Simulation summary

According to DD-PBE0 on HSE06 geometries, a carbon–vacancy defect pair (C$_{\mathrm{Si}}$–V$_{\mathrm{Si}}$) in 3C-SiC (3C polytype, charge -1, spin 3/2, about Cs symmetry, nucleus: Si with 4 C at 1.83 to 1.91 Å, 5.13 Å from the atom with the most spin) (remark: the isotropic part lacks core polarization) has an isotropic ²⁹Si hyperfine parameter A$_{iso}$ of 7.77 MHz and a ²⁹Si anisotropic HFCC A$_{aniso}$ (A∥ = A$_{iso}$ + 2A_aniso) of 0.09 MHz.